First-principles data

1. ordered Cr2S1.5Se1.5 (space group No. 146), +1.6% [0001] uniaxial strain: DFT-PBEsol net spin moment 0.00 μB per atom